Calculated properties

* aragonite-type LaBO3(011)/tetragonal ZnF2(101): r2SCAN+rVV10 work of separation 0.707 J/m², shortest interatomic distance across the interface 2.08 Å, interface dipole (ID) -1.24 eV
* tetragonal TlInSe2(100)/tetragonal CuInSe2(101): r2SCAN+rVV10 work of separation 0.406 J/m², shortest interatomic distance across the interface 2.68 Å, interface dipole (ID) -0.256 eV
* Fm-3m MgO(100) on R-3m Cs2O(10-14), fit 3: r2SCAN+rVV10 work of separation 0.595 J/m², shortest interatomic distance across the interface 2.07 Å, interface dipole (ID) 2.46 eV
* perovskite KMgH3(110)/monoclinic Ga2O3(100): r2SCAN+rVV10 work of separation 0.895 J/m², shortest interatomic distance across the interface 1.63 Å, interface dipole (ID) -0.782 eV